Calculated properties

When Ba5Sn4O13 in the Ruddlesden-Popper structure (I4/mmm symmetry, relaxed to zero stress, a ≤ b along the ideal RP parent axes) is calculated with PBEsol (remark: not checked against measurements; its symmetry isn't settled), the mean bridging-anion bond angle between neighbouring octahedra is 179.3 degrees. We ran PBEsol on perovskite CaTiO3:Cd (1 Cd_Ca per 8 f.u.) (stress-free, space group Pm, pseudocubic axes a ≤ b ≤ c) (remark: not checked against measurements; the perovskite cell's tilts and polarity may come from its cation order) and found that its mean bridging-anion bond angle between neighbouring octahedra is 152.9 degrees and its maximum lattice angle deviation from 90° is 1.1 degrees. We ran PBEsol on perovskite CaTiO3:Pb (1 Pb_Ca per 8 f.u.) (stress-free, space group Pm, pseudocubic axes a ≤ b ≤ c) (remark: not checked against measurements; the perovskite cell's tilts and polarity may come from its cation order) and found that its mean bridging-anion bond angle between neighbouring octahedra is 155.4 degrees and its maximum lattice angle deviation from 90° is 0.8 degrees.